## aminated m-HfO$_{2}$(001) (3.8 μ-NH$_{2}$ nm⁻², 3.8 μ-OH nm⁻²), W atom (in F5W; bonded to 5 F, and to N and O of the surface) of reacted WF6 (split into F5H2NW (with NH2 from the slab, on Hf and O) and F (on Hf)), coverage 0.95 per nm²
PBEsol ΔSCF on r2SCAN+rVV10 geometries results
remark: its lab check passed, but had no case like this; the surface is metastable, as it has a lower form; its calibration, in a metal, may not carry over; other products may be lower; less sure, as electrons probably drifted into a level that the hole pulls down; functionals disagree widely; less sure for a transition metal in a compound
core-level W 4f7/2 binding energy (from the vacuum level of the adsorbate-free surface, calibrated to one measured line): 40.80 eV

## sapphire (aluminum oxide), Al self-interstitial, net spin 1 μB at charge 0 and 0 μB at charge -1, in a metastable form at charge 0
DD-r2SCAN results
remark: such barriers missed their lab check, and real ones can be far lower
Marcus capture barrier (electron capture at charge 0): 0.01 eV

## (0001) face of wurtzite-structure ZnO after hydroxylation, carrying 5.6 OH bridges per nm², O atom (in OH; bonded to H, and to 3 Zn of the surface) of reacted HCOOH (split into OH (on Zn) and CHO (on O and Zn)), coverage 0.92 per nm²
r2SCAN on r2SCAN+rVV10 geometries results
remark: the slab has an unscreened polarization field; other products may be lower
Bader charge of O (ground state): -1.31 e
Bader charge of O (with the core hole, counting its charge): -0.85 e
adsorbate's gain of Bader electrons with the core hole (which overstates the charge transfer): 0.29

## one gallium atom incorporated on the silicon sublattice of NiSi at 5.0 Å below the Ni/Si-terminated (010) face, axes b < a < c
BEEF-vdW on rescaled rev-vdW-DF2 geometries results
remark: the same calculation in rev-vdW-DF2 missed its lab check on pure metals
substitution energy (Ga taken from gaseous GaH3 minus 3/2 H2, Si returned to solid Si): -1.05 eV

## (101)-oriented alpha-cristobalite SiO$_{2}$ with 4.9 Q3 Si-OH surface sites per nm², band of the rock of CH3 bonded to C (mixed with the C-C stretch of CH3 bonded to C; the 2nd highest in wavenumber of 3 such; 5 modes per cell) at the reacting site after the step O-H* + Mo(NtBu)2(NMe2)2 → O-Mo(NtBu)2(NMe2)* + HNMe2, 1.6 nm² cell
DFT (PBEsol) results
remark: such values missed their lab check in r2SCAN+rVV10; the product may have lower forms
harmonic wavenumber (intensity-weighted mean): 911 cm-1

## 3C-SiC(001)-2×1 surface, H-covered apart from the reacting site, band of the bend of SiH bonded to two C and Si (the higher in wavenumber of 2 such; one mode per cell) beside the reacting site before the step C2H2(g) → C2H2* (at the two atoms of one dimer (bare Si and bare Si)), 1.5 nm² cell
DFT (PBEsol) results
remark: not checked against measurements; less sure, as it couples to atoms that were held
infrared intensity (per cell, field normal to the surface): 0.0 km/mol

## bare rutile TiO2(110), surface Ti atom (bonded to 5 O, and to C of the adsorbate; 0.9 Å below the adsorbate-free surface's top heavy atom) beside the adsorbed product of the step InMe3 → InMe2* + Me*, coverage 0.87 per nm²
PBEsol ΔSCF on r2SCAN+rVV10 geometries results
remark: its lab check passed, but had no case like this; the product may have lower forms; less sure, as electrons probably drifted into a level that the hole pulls down; less sure for a transition metal in a compound
core-level Ti 2p3/2 binding-energy shift (relative to the substrate's own line): -0.26 eV

## individual V atom on the (110) surface of Rh
DFT (PBEsol) results
remark: the same calculation in r2SCAN+rVV10 missed its lab check on barriers; the adatom is metastable, as it's lower once it enters or rearranges the surface; a lower route may have been missed; functionals disagree on its spin
barrier for exchange with a surface atom: 0.308 eV